Computed values

[r2SCAN+rVV10] amorphous Al79La16Ti5 oxide (remark: a learned potential made the glass): density = 3.94 g/cm3
[r2SCAN+rVV10] a-(ZnO)0.8(ZrO2)0.2 (remark: a learned potential made the glass): density = 5.494 g/cm3, Young's modulus (Y) = 95.065 GPa, mean cationic coordination number ⟨CN⟩ = 4.541, mean bond length = 2.019 Å, formation energy E_f = -2.090 eV/atom
[r2SCAN+rVV10] amorphous Hf52Al35Ti13 oxide (remark: a learned potential made the glass): density = 7.094 g/cm3, Young's modulus (Y) = 152.909 GPa, mean cationic coordination number ⟨CN⟩ = 5.802, mean bond length = 2.010 Å, formation energy E_f = -3.512 eV/atom
[r2SCAN+rVV10] a-Ge25As5Te23Se47 (at.%) (remark: a learned potential made the glass): density = 4.652 g/cm3, Young's modulus (Y) = 18.408 GPa, mean number of nearest neighbours = 2.573, mean bond length = 2.474 Å, formation energy E_f = -0.096 eV/atom
[r2SCAN+rVV10] a-As25Te21Se54 (at.%) (remark: a learned potential made the glass): density = 4.79 g/cm3
[r2SCAN+rVV10] a-Si0.92Mg0.08O1.47N0.3 (remark: a learned potential made the glass): density = 2.47 g/cm3
[r2SCAN+rVV10] a-(HfO2)0.705(TiO2)0.242(Nb2O5)0.053 (remark: a learned potential made the glass): density = 7.68 g/cm3
[r2SCAN+rVV10] amorphous Ge34Te57S9 (remark: a learned potential made the glass): density = 5.083 g/cm3, Young's modulus (Y) = 20.235 GPa, mean number of nearest neighbours = 2.687, mean bond length = 2.607 Å, formation energy E_f = 0.017 eV/atom
[r2SCAN+rVV10] a-Si0.94Sr0.06O0.48N0.97 (remark: a learned potential made the glass): density = 2.92 g/cm3
[r2SCAN+rVV10] a-(Ta2O5)0.734(Nb2O5)0.101(BaO)0.165 (remark: a learned potential made the glass): density = 7.094 g/cm3, Young's modulus (Y) = 87.371 GPa, mean cationic coordination number ⟨CN⟩ = 5.978, mean bond length = 2.079 Å, formation energy E_f = -3.051 eV/atom
[r2SCAN+rVV10] amorphous In79Sn12Al9 oxide (remark: a learned potential made the glass): density = 6.610 g/cm3, Young's modulus (Y) = 107.513 GPa, mean cationic coordination number ⟨CN⟩ = 5.624, mean bond length = 2.124 Å, formation energy E_f = -1.904 eV/atom
[r2SCAN+rVV10] a-(Al2O3)0.639(SiO2)0.279(SrO)0.082 (remark: a learned potential made the glass): density = 3.07 g/cm3
[r2SCAN+rVV10] a-Al2O3–B2O3 (74 mol% Al2O3, 26 mol% B2O3) (remark: a learned potential made the glass): density = 2.93 g/cm3
[r2SCAN+rVV10] a-(Ga2O3)0.29(SnO2)0.452(ZnO)0.258 (remark: a learned potential made the glass): density = 6.02 g/cm3
[r2SCAN+rVV10] a-(TiO2)0.438(HfO2)0.379(Al2O3)0.183 (remark: a learned potential made the glass): density = 5.69 g/cm3
[r2SCAN+rVV10] a-(Al2O3)0.546(TiO2)0.319(La2O3)0.134 (remark: a learned potential made the glass): density = 3.98 g/cm3
[r2SCAN+rVV10] a-S40Ge30Se30 (remark: a learned potential made the glass): density = 3.307 g/cm3, Young's modulus (Y) = 15.595 GPa, mean number of nearest neighbours = 2.597, mean bond length = 2.288 Å, formation energy E_f = -0.233 eV/atom
[r2SCAN+rVV10] a-In2O3–SnO2–Ga2O3 (45.7 mol% In2O3, 42.5 mol% SnO2, 11.8 mol% Ga2O3) (remark: a learned potential made the glass): density = 6.629 g/cm3, Young's modulus (Y) = 116.966 GPa, mean cationic coordination number ⟨CN⟩ = 5.617, mean bond length = 2.101 Å, formation energy E_f = -1.808 eV/atom
[r2SCAN+rVV10] amorphous As30Ge24Te26Se20 (remark: a learned potential made the glass): density = 4.92 g/cm3
[r2SCAN] Fe74Ni16B10 amorphous alloy (at.%) (remark: a learned potential made the glass): density = 7.676 g/cm3, mean number of nearest neighbours = 12.34, mean bond length = 2.519 Å, formation energy E_f = 0.062 eV/atom
[r2SCAN+rVV10] a-Ge8As39Te53 (at.%) (remark: a learned potential made the glass): density = 5.32 g/cm3
[r2SCAN+rVV10] a-In2O3–ZnO (78.6 mol% In2O3, 21.4 mol% ZnO) (remark: a learned potential made the glass): density = 6.822 g/cm3, Young's modulus (Y) = 108.160 GPa, mean cationic coordination number ⟨CN⟩ = 5.496, mean bond length = 2.148 Å, formation energy E_f = -1.747 eV/atom
[r2SCAN+rVV10] a-(SnO2)0.586(In2O3)0.172(Al2O3)0.102(ZnO)0.14 (remark: a learned potential made the glass): density = 6.18 g/cm3
[r2SCAN+rVV10] a-Ge32As33Se35 (at.%) (remark: a learned potential made the glass): density = 4.713 g/cm3, Young's modulus (Y) = 28.923 GPa, mean number of nearest neighbours = 2.957, mean bond length = 2.456 Å, formation energy E_f = -0.039 eV/atom